Task: estimate the r²SCAN result for apatite-type Sr5(PO4)3Cl.
Answer: Bader volume averaged over Sr sites 16.7 Å³, Bader volume averaged over P sites 2.8 Å³, Bader volume averaged over O sites 15.5 Å³ and Bader volume averaged over Cl sites 27.1 Å³

Q: What does r²SCAN give for YTaON2 [Pnma, No. 62]?
A: The Bader volume averaged over Y sites is 12.5 Å³, the Bader volume averaged over Ta sites is 9.5 Å³, the Bader volume averaged over O sites is 12.0 Å³ and the Bader volume averaged over N sites is 13.6 Å³.

Task: estimate the r2SCAN+rVV10 result for TlAg2TeBr8 [P2/m, No. 10].
Answer: Bader volume averaged over Tl sites 26.3 Å³, Bader volume averaged over Ag sites 19.7 Å³, Bader volume averaged over Te sites 20.4 Å³ and Bader volume averaged over Br sites 35.2 Å³

Q: What does r²SCAN give for Na4Ga3Ge3O12Br sodalite?
A: The Bader volume averaged over Na sites is 9.5 Å³, the Bader volume averaged over Ga sites is 9.2 Å³, the Bader volume averaged over Ge sites is 8.2 Å³, the Bader volume averaged over O sites is 19.1 Å³ and the Bader volume averaged over Br sites is 53.7 Å³.

Task: estimate the r²SCAN result for Sr3TiNb4O15 [Pc, No. 7].
Answer: Bader volume averaged over Sr sites 16.9 Å³, Bader volume averaged over Ti sites 6.9 Å³, Bader volume averaged over Nb sites 9.1 Å³ and Bader volume averaged over O sites 14.3 Å³

Q: What does r²SCAN give for Zr2NbBi [P4/mmm, No. 123]?
A: The Bader volume averaged over Zr sites is 17.7 Å³, the Bader volume averaged over Nb sites is 23.3 Å³ and the Bader volume averaged over Bi sites is 29.1 Å³.

Q: What does r²SCAN give for IrPdZnGa [F-43m, No. 216]?
A: The Bader volume averaged over Ir sites is 19.1 Å³, the Bader volume averaged over Pd sites is 15.6 Å³, the Bader volume averaged over Zn sites is 10.1 Å³ and the Bader volume averaged over Ga sites is 10.8 Å³.

Q: What does r²SCAN give for HfV3B4 [Pmm2, No. 25]?
A: The Bader volume averaged over Hf sites is 12.3 Å³, the Bader volume averaged over V sites is 9.6 Å³ and the Bader volume averaged over B sites is 9.7 Å³.

Task: estimate the r²SCAN result for MoFeP [P-62m].
Answer: Bader volume averaged over Mo sites 13.1 Å³, Bader volume averaged over Fe sites 9.8 Å³ and Bader volume averaged over P sites 13.7 Å³

Q: What does r2SCAN+U give for LaCeTi2O6 [Pmn21]?
A: The Bader volume averaged over La sites is 17.6 Å³, the Bader volume averaged over Ce sites is 17.1 Å³, the Bader volume averaged over Ti sites is 7.8 Å³ and the Bader volume averaged over O sites is 12.5 Å³.

Task: estimate the r²SCAN result for Mn2ZnGe [P4/mmm, No. 123].
Answer: Bader volume averaged over Mn sites 12.3 Å³, Bader volume averaged over Zn sites 13.6 Å³ and Bader volume averaged over Ge sites 18.1 Å³

Task: estimate the r²SCAN result for LiTl3F6 [Fm-3m, No. 225].
Answer: Bader volume averaged over Li sites 3.1 Å³, Bader volume averaged over Tl sites 22.0 Å³ and Bader volume averaged over F sites 14.0 Å³

Task: estimate the r²SCAN result for YMgAg [P-62m, No. 189].
Answer: Bader volume averaged over Y sites 18.6 Å³, Bader volume averaged over Mg sites 9.7 Å³ and Bader volume averaged over Ag sites 42.1 Å³

Task: estimate the r2SCAN+rVV10 result for FrBr [Fm-3m, No. 225].
Answer: Bader volume averaged over Fr sites 46.3 Å³ and Bader volume averaged over Br sites 48.5 Å³

Task: estimate the r²SCAN result for Ni2RhAl3 [P4/mmm, No. 123].
Answer: Bader volume averaged over Ni sites 17.6 Å³, Bader volume averaged over Rh sites 21.5 Å³ and Bader volume averaged over Al sites 5.6 Å³

Task: estimate the r²SCAN result for Ba2Ag2Au3 [Cmcm, No. 63].
Answer: Bader volume averaged over Ba sites 26.6 Å³, Bader volume averaged over Ag sites 22.4 Å³ and Bader volume averaged over Au sites 29.4 Å³

Q: What does r2SCAN+rVV10 give for AgPSe3 [P21/c, No. 14]?
A: The Bader volume averaged over Ag sites is 19.4 Å³, the Bader volume averaged over P sites is 14.8 Å³ and the Bader volume averaged over Se sites is 27.7 Å³.

Q: What does r²SCAN give for Sr2Ni2Zn [C2/c, No. 15]?
A: The Bader volume averaged over Sr sites is 20.8 Å³, the Bader volume averaged over Ni sites is 24.0 Å³ and the Bader volume averaged over Zn sites is 22.8 Å³.

Task: estimate the r²SCAN result for YRhZn3 [P21/m, No. 11].
Answer: Bader volume averaged over Y sites 15.2 Å³, Bader volume averaged over Rh sites 21.6 Å³ and Bader volume averaged over Zn sites 15.9 Å³

Q: What does r²SCAN give for SrZn4Ga3 [P4/mmm]?
A: The Bader volume averaged over Sr sites is 18.8 Å³, the Bader volume averaged over Zn sites is 17.6 Å³ and the Bader volume averaged over Ga sites is 20.8 Å³.

Q: What does r²SCAN give for Ca2Pt6SiB [R-3m, No. 166]?
A: The Bader volume averaged over Ca sites is 12.8 Å³, the Bader volume averaged over Pt sites is 21.8 Å³, the Bader volume averaged over Si sites is 10.7 Å³ and the Bader volume averaged over B sites is 5.4 Å³.

Task: estimate the r²SCAN result for Sc6ZnGa3 [P21/m, No. 11].
Answer: Bader volume averaged over Sc sites 13.5 Å³, Bader volume averaged over Zn sites 29.1 Å³ and Bader volume averaged over Ga sites 29.2 Å³

Task: estimate the r2SCAN+rVV10 result for AuC3NH5Cl [P21/m, No. 11].
Answer: Bader volume averaged over N sites 15.2 Å³, Bader volume averaged over H sites 6.0 Å³, Bader volume averaged over Au sites 27.3 Å³, Bader volume averaged over C sites 9.3 Å³ and Bader volume averaged over Cl sites 29.5 Å³

Q: What does r2SCAN+rVV10 give for Tl2SrThCl8 [Pmmm]?
A: The Bader volume averaged over Tl sites is 30.1 Å³, the Bader volume averaged over Sr sites is 19.2 Å³, the Bader volume averaged over Th sites is 19.8 Å³ and the Bader volume averaged over Cl sites is 30.3 Å³.

Q: What does r²SCAN give for Sc6SiAs2Te3 [C2/m, No. 12]?
A: The Bader volume averaged over Sc sites is 11.8 Å³, the Bader volume averaged over Si sites is 31.6 Å³, the Bader volume averaged over As sites is 31.3 Å³ and the Bader volume averaged over Te sites is 36.9 Å³.

Task: estimate the r²SCAN result for Sc3RuIn [Fmmm, No. 69].
Answer: Bader volume averaged over Sc sites 13.2 Å³, Bader volume averaged over Ru sites 31.5 Å³ and Bader volume averaged over In sites 35.4 Å³

Q: What does r²SCAN give for CmFeAsO [P4/nmm, No. 129]?
A: The mean Bader volume per curium atom is 18.1 Å³, the Bader volume averaged over Fe sites is 13.0 Å³, the Bader volume averaged over As sites is 24.8 Å³ and the Bader volume averaged over O sites is 12.1 Å³.

Task: estimate the r2SCAN+U result for Tl2UI2Br4 [C2/m, No. 12].
Answer: Bader volume averaged over Tl sites 35.5 Å³, Bader volume averaged over U sites 20.5 Å³, Bader volume averaged over I sites 50.0 Å³ and Bader volume averaged over Br sites 39.9 Å³

Q: What does r²SCAN give for Zr6WRh5 [Immm, No. 71]?
A: The Bader volume averaged over Zr sites is 13.6 Å³, the Bader volume averaged over W sites is 22.9 Å³ and the Bader volume averaged over Rh sites is 21.8 Å³.

Q: What does r2SCAN+rVV10 give for La6P2NSe3 [C2/m]?
A: The Bader volume averaged over La sites is 22.5 Å³, the Bader volume averaged over P sites is 30.7 Å³, the Bader volume averaged over N sites is 19.6 Å³ and the Bader volume averaged over Se sites is 32.7 Å³.

Task: estimate the r²SCAN result for SrHf(AsO4)2 [P-3, No. 147].
Answer: Bader volume averaged over Sr sites 17.8 Å³, Bader volume averaged over Hf sites 9.9 Å³, Bader volume averaged over As sites 7.5 Å³ and Bader volume averaged over O sites 16.7 Å³

Task: estimate the r2SCAN+rVV10 result for Te2SO7 [Pmn21, No. 31].
Answer: Bader volume averaged over Te sites 15.7 Å³, Bader volume averaged over S sites 3.5 Å³ and Bader volume averaged over O sites 15.2 Å³